First-principles data

[PBEsol on rescaled r2SCAN geometries] Ru (P63/mmc), cleavage through a sheet of Pb on Ru sites in the (0001) plane, lead sheet concentration 3.95/nm², equivalent to 1 in every 4 primitive planar cells, neutral supercell, split at an interlayer distance of 2.13 Å (remark: not checked against measurements; may be of another magnetic state): change in the rigid work of separation per Pb atom (from the pure crystal's) = -2.47 eV, peak traction (in rigid separation, estimated at r2SCAN's peak opening) = 32.7 GPa, relative change in the peak traction (from the pure crystal's, estimated at r2SCAN's peak opening) = -22.2 %